With DFT (r2SCAN), we obtain for Ba$_2$AuIn$_2$ [C2/m] a mean atomic volume of 34 Å³/atom.

Calculations on CrTiS4 [P2/m] with r2SCAN+rVV10 yield a mean atomic volume of 19 Å³/atom.

With DFT (r2SCAN), we obtain for PmCuMgSe$_3$ [P2$_1$/m] a mean atomic volume of 22 Å³/atom.

With DFT (r2SCAN), we obtain for Ca6PdAg3 [P21/m] a mean atomic volume of 30 Å³/atom.

Calculations on YZnPO [P4/nmm] with DFT (r2SCAN) yield a mean atomic volume of 16 Å³/atom.

With DFT (r2SCAN), we obtain for Ba2Pt4ZnSb3 [P-4m2] a mean atomic volume of 23 Å³/atom.

Calculations on CaPtGa$_2$Al [Imm2] with DFT (r2SCAN) yield a mean atomic volume of 19 Å³/atom.

Calculations on Co$_4$PdS$_8$ [C2/m] with DFT (r2SCAN) yield a mean atomic volume of 16 Å³/atom.

With DFT (r2SCAN), we obtain for Rb$_2$NiNp$_3$O$_{12}$ [R-3m] a mean atomic volume of 17 Å³/atom.

Calculations on LaCeH2I4 [P-6m2] with r2SCAN+rVV10 yield a mean atomic volume of 30 Å³/atom.

Calculations on LiCd$_4$Ge$_5$O$_{14}$(OH) [P-1] with DFT (r2SCAN) yield a mean atomic volume of 13 Å³/atom.

With DFT (r2SCAN), we obtain for Y$_3$InO [I4/mmm] a mean atomic volume of 23 Å³/atom.